Calculated properties

At the r²SCAN level, the (100) surface of TaB2 (I41/amd) (7.9 Å film) shows a mean distance to the nearest neighbour of 1.974 Å, a distance between the film's outermost nuclei of 6.449 Å and a shortest distance between two atoms of 1.756 Å. According to vdW-DF-cx, VRuIr6 (P4/mmm) has a density of states within about 0.4 eV of the Fermi level of 0.936 states/eV per atom. According to r²SCAN, a (010)-oriented monoclinic Ga4Au2Sr3 surface (#12) (4.5 Å thick) has a density of states within about 0.2 eV of the Fermi level of 0.387 states/eV per atom. According to HISS+SOC, a (010)-oriented orthorhombic Na2CsH2F surface (#71) (11.5 Å thick) has a theoretical band gap of 4.20 eV. According to SCAN+rVV10, a neutral In-on-Ga antisite (site 1 of 2) in In2GaAs3 (Pm) (24-atom cell, from the pure elements) (remark: doubtful: it includes the strain energy of another functional's geometry) has a defect formation energy of 0.05 eV. According to r²SCAN, a (110)-oriented monoclinic Y8C4Bi surface (#12) (3.5 Å thick) has a work function of 2.42 eV. According to LDA, a (11-20)-oriented hexagonal WCoP2 surface (#194) (4.9 Å thick) has a surface energy of 2.72 J/m2. According to LDA, a (110)-oriented tetragonal ZnCdS2 surface (#122) (7.9 Å thick) has an ionization energy of 6.23 eV. At the r²SCAN level, Y6Zn3Si2Ge (C2/m) shows a density of states within about 0.4 eV of the Fermi level of 0.470 states/eV per atom, a shear modulus (Hill average) of 35.47 GPa, a Young's modulus (Hill average) of 91.55 GPa, an energy of mixing from Y2ZnSi and Y2ZnGe in the P4/mmm structure of 0.040 meV/atom, a Poisson's ratio (Hill average) of 0.290 and a longitudinal speed of sound in a polycrystal of 4.720 km/s. According to r²SCAN, a Fe_Nb center in hexagonal Nb3S4 (#176) (Fe doping level: 8.33%) has a lattice constant a of 9.631 Å, a lattice constant c of 3.398 Å, a mean distance from the doped site to its 8 nearest neighbours of 2.601 Å and a change in volume per atom of 0.066 %. At the HSE06 level, Zn substituting for Si in NiSi (Pmmn) (1 in 16) shows a density of states within about 0.4 eV of the Fermi level of 0.166 states/eV per atom. At the GAM level, an Al_Ga center (site 2 of 3) in orthorhombic SnGa4Zn3La2 (#21) (1 in every 12 substituted) shows a density of states within about 0.4 eV of the Fermi level of 0.427 states/eV per atom. At the r²SCAN level, the (010) surface of Nb2WMo3 (Cmmm) (6.7 Å film) shows a work function of 4.70 eV. At the HSE06 level, a neutral Sn-on-Se antisite (site 2 of 2) in a sheet of Sn3S2Se4 (27-atom cell) shows a theoretical widest gap near the Fermi level of 1.064 eV and a theoretical gap between filled and empty levels of 1.064 eV. According to PBEsol, a neutral Vac_Ti center in tetragonal TiCu4Te4 (#121) (simulation box of 36 atoms) has a net spin moment of the cell of 0.003 μB and a largest spin moment on one atom of 0.000 μB. At the r²SCAN level, a (11-20)-oriented rhombohedral Zn3MgSe3Te surface (#160) (6.2 Å thick) shows a theoretical smallest direct gap of 2.540 eV. At the RPA@r2SCAN level, orthorhombic MoCrC (#46) shows an energy of mixing from Cr2C and Mo2C in the I4/mcm structure of 44.77 meV/atom. At the r²SCAN level, a neutral Rh_Mg center in cubic PtRhFeMg (#216) (simulation box of 32 atoms) shows a density of states within about 0.4 eV of the Fermi level of 0.577 states/eV per atom, a spin polarisation near the Fermi level of -47.60 %, a net spin moment of the cell of 36 μB and a largest spin moment on one atom of 3.520 μB. According to HSE06, V substituting for Au in purple plague (AuAl2) (Fm-3m) (1 in 8) has a density of states within about 0.4 eV of the Fermi level of 0.332 states/eV per atom. According to PBEsol, a thin film exposing the (110) face of AlCuNiTi (~8 Å thick) has a work function of 4.37 eV. At the r²SCAN level, a (110)-oriented tetragonal Al2GaFe3 surface (#123) (8.1 Å thick) (remark: doubtful) shows a work function of 4.65 eV. At the MS0 level, rhombohedral Cd4MgS3Se2 (#160) (remark: doubtful: it includes the strain energy of another functional's geometry) shows an energy of formation of -0.82 eV/atom. At the SOGGA level, tetragonal CoNiTi4 (#123) shows a net moment of 0.06 μB/atom. At the optB88-vdW level, LaAuCuGa2 (P4/nmm) (remark: doubtful: it includes the strain energy of another functional's geometry) shows an energy of formation of -0.53 eV/atom. According to HSE06, the (111) surface of Sc2Ni6B (Fm-3m) (8.6 Å film) has a work function of 4.32 eV. According to r²SCAN, a (110)-oriented tetragonal GaPt2Ti2Sb surface (#122) (8.6 Å thick) has a surface energy of 1.80 J/m2. According to r2SCAN+SOC, a Pb_In center (3-fold site) in rhombohedral In2S (#166) (1 in every 16 substituted) has a substitution energy of 0.52 eV. According to PBEsol, triclinic Ni4Ca7Sr (#1) has a volume of 28.4 Å³/atom. At the PBEsol level, monoclinic RhZnLa2O6 (#14) shows a net moment of 0.10 μB/atom. According to HSE06, the (010) surface of LiLa2NbO6 (P21/c) (11.5 Å film) has a theoretical band gap of 4.83 eV. At the HISS level, a Ge_Ga center in a sheet of GaSF (1 in every 12 substituted) shows an electron affinity of 5.52 eV. According to optPBE-vdW, Ag substituting for Ru (next to 11 Cu and 1 Ru) in Ru3Cu8 (C2/m) (1 in 9) has a density of states within about 0.4 eV of the Fermi level of 0.957 states/eV per atom.